DFT results

formula, case, theory, remark, result
reaction RhCp(CO)2* → Rh(CO)2* + (Cp)* on Rh(211) precovered with 1.7 (Cp) per nm², periodic surface cell of 1.78 square nanometres, rev-vdW-DF2, "this method missed its lab check on clean surfaces' barriers; the layer rearranges into a higher form than its reference, and a lower one may exist; the search may have missed a lower arrangement of the layer", energy of the activated complex relative to the reactant in the gas phase -3.69 eV
the reaction Ru(Me-amd)2(CO)2* → Ru(Me-amd)(CO)2* + Me-amd* on Ru(0001) precovered with 5.0 CH3 per nm², "1.59 nm² cell, Me-amd: N,N'-dimethylacetamidinate", RPBE//rev-vdW-DF2, any barrier to entering the layer is left out; DFT didn't follow the whole path, energy of the activated complex relative to the reactant in the gas phase 2.18 eV
the reaction Al(CH3)2Cl* → Al(CH3)Cl* + CH3* on Al/Sc-terminated Al3Sc(111) precovered with 3.0 (Cp) per nm², 2.03 nm² cell, optB88-vdW//rev-vdW-DF2, the same calculation in rev-vdW-DF2 missed its lab check on clean surfaces' barriers; the surface itself rearranges; may include a further rebuilding of the surface; any barrier to entering the layer is left out, energy of the activated complex relative to the reactant in the gas phase -0.11 eV
HCOOH* → HCOO* + H* on acac-precovered Ir(111) (1.9 acac/nm²), "1.61 nm² cell, acac: acetylacetonate", optB88-vdW//rev-vdW-DF2, the same calculation in rev-vdW-DF2 missed its lab check on clean surfaces' barriers; any barrier to entering the layer is left out, energy of the activated complex relative to the reactant in the gas phase -0.47 eV
MoOCl₃(ads) → MoOCl₂(ads) + Cl(ads) on Mo(110) at an Al precoverage of 14.3 nm⁻², periodic surface cell of 1.12 square nanometres, RPBE//rev-vdW-DF2, -, "energy of the activated complex relative to the reactant in the gas phase -1.84 eV; change in transition-state energy from the clean surface, with both energies relative to the gas 1.17 eV"
reaction Pt(CH3)3(Cp)* → Pt(CH2)(CH3)2(Cp)* + H* on Si-terminated PtSi(011) (axes b < a < c) precovered with 3.8 N(CH3)2 per nm², periodic surface cell of 1.58 square nanometres, RPBE//rev-vdW-DF2, -, energy of the activated complex relative to the reactant in the gas phase 2.51 eV
reaction CO* → C* + O* on Si-terminated tetragonal WSi2(112) precovered with 9.6 CO per nm², periodic surface cell of 1.24 square nanometres, r2SCAN+rVV10//rev-vdW-DF2, the same calculation in rev-vdW-DF2 missed its lab check on clean surfaces' barriers; the layer has a lower arrangement that the search missed; the surface itself rearranges; the search may have missed a lower arrangement of the layer; may include a further rebuilding of the surface; the layer is metastable, "energy of the activated complex relative to the reactant in the gas phase 0.28 eV; change in transition-state energy from the clean surface, with both energies relative to the gas 0.36 eV"
reaction Co(acac)3* → Co(acac)2* + acac* on Co/Si-terminated CoSi(100) precovered with 14.1 Si per nm², "1.56 nm² cell, acac: acetylacetonate", r2SCAN+rVV10//rev-vdW-DF2, the same calculation in rev-vdW-DF2 missed its lab check on clean surfaces' barriers; the energy of spin polarization is rev-vdW-DF2's; the slab's lower magnetic state isn't used, energy of the activated complex relative to the reactant in the gas phase -0.35 eV
the reaction Si2H6* → 2 SiH3* on Si-terminated TaSi2(10-12) precovered with 7.9 CH3O per nm², 1.53 nm² cell, rev-vdW-DF2, "this method missed its lab check on clean surfaces' barriers; the layer has a lower arrangement that the search missed; the surface itself rearranges; counts from the reactant's rearranged layer; the top may be too high, as its layer is in a higher form than the reactant's; the search may have missed a lower arrangement of the layer; may include a further rebuilding of the surface; any barrier to entering the layer is left out", energy of the activated complex relative to the reactant in the gas phase 1.61 eV
"scission of Ti(CH₃)Cl₃* into TiCl₃* and CH₃* on Si-terminated TiSi₂ (111) in the C54 structure, precovered with 5.9 I atoms per nm²", periodic surface cell of 1.36 square nanometres, r2SCAN+rVV10//rev-vdW-DF2, "the same calculation in rev-vdW-DF2 missed its lab check on clean surfaces' barriers; the layer has a lower arrangement that the search missed; any barrier to entering the layer is left out; only an estimate, as no saddle converged", energy of the activated complex relative to the reactant in the gas phase 0.02 eV
reaction Si2Cl6* → 2 SiCl3* on Si-terminated CoSi2(111) precovered with 2.7 (EtCp) per nm², periodic surface cell of 1.49 square nanometres, RPBE//rev-vdW-DF2, "only an estimate, as no saddle converged", energy of the activated complex relative to the reactant in the gas phase 2.75 eV
decomposition of Rh(CH₂CHCH₂)(CO)₂* to Rh(CO)₂* + CH₂CHCH₂* on CH₃-covered Al/Rh-terminated RhAl(110) at 5.9 CH₃/nm², periodic surface cell of 1.01 square nanometres, RPBE//rev-vdW-DF2, "the barrier may be too high, as the path starts above the reactants' lowest state; the layer rearranges into a higher form than its reference, and a lower one may exist; the saddle is mainly another motion than the bond's breaking", "energy of the activated complex relative to the reactant in the gas phase 2.32 eV; change in transition-state energy from the clean surface, with both energies relative to the gas 3.02 eV"